beta-Si3N4 (space group P63/m), Si on N's site next to interstitial O, charge -3, on the N site with 3 Si at 1.73 to 1.74 Å; r²SCAN; N Bader charge (one atom, 3.0 Å from the defect center) -2.29 e; Si Bader charge (one atom, 3.0 Å from the defect center) 3.10 e; N Bader charge (one atom, 3.1 Å from the defect center) -2.30 e; Si Bader charge (one atom, 3.2 Å from the defect center) 2.93 e; N Bader charge (one atom, 3.2 Å from the defect center) -2.31 e; N Bader charge (one atom, 3.4 Å from the defect center) -2.31 e